DFT results

crystal	symmetry	method	formation energy from the elements [eV/atom]
Er2O2CN2	P-3m1, no. 164	r²SCAN	-2.46
SnV(BO3)2	R-3	r²SCAN	-2.33
KAlOS	Cmce	r²SCAN	-2.16
MgSr2O2Te	P4/mmm, no. 123	r²SCAN+rVV10	-2.62
barium iridium oxide (Ba2IrO6)	Fm-3m, no. 225	r²SCAN	-1.75
gallium aluminum sulfide (GaAlS3)	R3m, no. 160	r²SCAN+rVV10	-1.03
CrSnAsO6	P42nm	HSE06	-1.67
Co16Si15As	R3, no. 146	r²SCAN	-0.31
HfIn16EuAs6Se36	P1, no. 1	r²SCAN+rVV10	-0.59
Ni-Cu-Zn compound NiCu2Zn	P4/mmm, no. 123	r²SCAN	-0.12
Ra9Sn4O18	P4/m, no. 83	r²SCAN	-2.42
Pd-Cu-Ga compound Pd5Cu2Ga	P4/mmm, no. 123	r²SCAN	-0.29
NaTa2In	P4/nmm	GGA-PBEsol	0.07
Si29Te	I-4, no. 82	r²SCAN	0.07
Y2Bi4S9	C2/m	HSE06+D3	-1.04
MnKCsAs2O6	P21, no. 4	r²SCAN+U	-1.83